* bare W(110), surface W atom (bonded to 10 W, and to O of the adsorbate; level with the adsorbate-free surface's top heavy atom; one of 2 alike) beside reacted MoOCl4 (split into Cl2Mo (on W), O (on W) and 2 × Cl (on W)), coverage 0.88 per nm²: r2SCAN+rVV10 (remark: other products may be lower) min. W-W bond distance 2.67 Å, d_max(W–W) 3.15 Å, surface–adsorbate W–O bond length 2.05 Å